{"formula": "Na4InSbO6", "sg": "No. 5", "xc": "DFT (r2SCAN)", "nearest neighbours (Sb–O) [Å]": 2.01, "nearest neighbours (In–O) [Å]": 2.19, "nearest neighbours (Na–O) [Å]": 2.30}
{"formula": "FeNi6Rh", "sg": "No. 123", "xc": "DFT (r2SCAN)", "nearest neighbours (Ni–Ni) [Å]": 2.48, "nearest neighbours (Fe–Ni) [Å]": 2.49, "nearest neighbours (Ni–Rh) [Å]": 2.52}
{"formula": "Ru3P2", "sg": "No. 164", "xc": "DFT (r2SCAN)", "nearest neighbours (Ru–P) [Å]": 2.26}
{"formula": "RhPtGa", "sg": "No. 62", "xc": "DFT (r2SCAN)", "nearest neighbours (Rh–Ga) [Å]": 2.53, "nearest neighbours (Pt–Ga) [Å]": 2.55}
{"formula": "Sc3Au2Ga3", "sg": "No. 63", "xc": "DFT (r2SCAN)", "nearest neighbours (Ga–Ga) [Å]": 2.50, "nearest neighbours (Au–Ga) [Å]": 2.53, "nearest neighbours (Sc–Ga) [Å]": 2.87}
{"formula": "Sc2Pd2In", "sg": "Immm", "xc": "DFT (r2SCAN)", "nearest neighbours (Pd–Pd) [Å]": 2.59, "nearest neighbours (Sc–Pd) [Å]": 2.72, "nearest neighbours (Pd–In) [Å]": 2.74}
{"formula": "Ca2Mg2Zn", "sg": "No. 15", "xc": "DFT (r2SCAN)", "nearest neighbours (Mg–Zn) [Å]": 2.85, "nearest neighbours (Ca–Zn) [Å]": 3.18}
{"formula": "SrMg3Ge2", "sg": "No. 12", "xc": "DFT (r2SCAN)", "nearest neighbours (Mg–Ge) [Å]": 2.65, "nearest neighbours (Sr–Ge) [Å]": 3.34}
{"formula": "C9H11ClFNPd", "sg": "No. 2", "xc": "r2SCAN+rVV10", "nearest neighbours (H–C) [Å]": 1.08, "nearest neighbours (C–F) [Å]": 1.36, "nearest neighbours (C–C) [Å]": 1.38, "nearest neighbours (N–C) [Å]": 1.47, "nearest neighbours (Pd–C) [Å]": 1.97, "nearest neighbours (Pd–Cl) [Å]": 2.34}
{"formula": "Sc4Mo2Ga3C3", "sg": "No. 15", "xc": "DFT (r2SCAN)", "nearest neighbours (Mo–C) [Å]": 2.07, "nearest neighbours (Sc–C) [Å]": 2.27, "nearest neighbours (Ga–Ga) [Å]": 2.62}
{"formula": "K2LiIn3I6", "sg": "C2/m", "xc": "r2SCAN+rVV10", "nearest neighbours (Li–I) [Å]": 3.03, "nearest neighbours (In–I) [Å]": 3.38, "nearest neighbours (K–I) [Å]": 3.44}
{"formula": "C14H8Br6", "sg": "No. 2", "xc": "r2SCAN+rVV10", "nearest neighbours (C–H) [Å]": 1.08, "nearest neighbours (C–C) [Å]": 1.37, "nearest neighbours (C–Br) [Å]": 1.89}
{"formula": "PuOBr", "sg": "No. 129", "xc": "r2SCAN+U", "nearest neighbours (Pu–O) [Å]": 2.34, "nearest neighbours (Pu–Br) [Å]": 3.23}
{"formula": "Cu15AuAl4", "sg": "No. 123", "xc": "DFT (r2SCAN)", "nearest neighbours (Cu–Al) [Å]": 2.55, "nearest neighbours (Cu–Cu) [Å]": 2.56, "nearest neighbours (Cu–Au) [Å]": 2.60}
{"formula": "PdAu8Al6", "sg": "No. 148", "xc": "DFT (r2SCAN)", "nearest neighbours (Au–Al) [Å]": 2.57, "nearest neighbours (Pd–Al) [Å]": 2.66}
{"formula": "Mg8Pd2Sn", "sg": "No. 12", "xc": "DFT (r2SCAN)", "nearest neighbours (Mg–Pd) [Å]": 2.59, "nearest neighbours (Mg–Sn) [Å]": 3.01}
{"formula": "LaAsO3", "sg": "No. 14", "xc": "DFT (r2SCAN)", "nearest neighbours (As–O) [Å]": 1.75, "nearest neighbours (La–O) [Å]": 2.42}
{"formula": "NaPF6·H2O", "sg": "No. 52", "xc": "DFT (r2SCAN)", "nearest neighbours (H–O) [Å]": 0.97, "nearest neighbours (P–F) [Å]": 1.61, "nearest neighbours (Na–F) [Å]": 2.30}
{"formula": "K6U5O15(AsO4)2", "sg": "No. 14", "xc": "DFT (r2SCAN)", "nearest neighbours (As–O) [Å]": 1.65, "nearest neighbours (U–O) [Å]": 1.82, "nearest neighbours (K–O) [Å]": 2.55}
{"formula": "low-temperature lawsonite CaAl2Si2O7(OH)2·H2O", "sg": "No. 33", "xc": "DFT (r2SCAN)", "nearest neighbours (H–O) [Å]": 0.96, "nearest neighbours (Si–O) [Å]": 1.61, "nearest neighbours (Al–O) [Å]": 1.87, "nearest neighbours (Ca–O) [Å]": 2.35}
{"formula": "YCuGa2", "sg": "No. 63", "xc": "DFT (r2SCAN)", "nearest neighbours (Cu–Ga) [Å]": 2.36, "nearest neighbours (Y–Cu) [Å]": 3.09}
{"formula": "Mg14AlSi", "sg": "P-6m2", "xc": "DFT (r2SCAN)", "nearest neighbours (Mg–Mg) [Å]": 3.06, "nearest neighbours (Mg–Si) [Å]": 3.06, "nearest neighbours (Mg–Al) [Å]": 3.11}
{"formula": "La2Te", "sg": "No. 139", "xc": "r2SCAN+rVV10", "nearest neighbours (La–La) [Å]": 3.24, "nearest neighbours (La–Te) [Å]": 3.32}
{"formula": "V2FeRh", "sg": "No. 123", "xc": "DFT (r2SCAN)", "nearest neighbours (V–Fe) [Å]": 2.52, "nearest neighbours (V–Rh) [Å]": 2.64}